Compound & Symmetry & Theory & Long-time d-shell moment in the paramagnet (maximum over sites) [μ_B] & max. instantaneous d moment [μ_B] \\
\hline
Fe3Co4Pd3 & P3m1, #156 & PBEsol+DMFT & 2.373 & 2.691 \\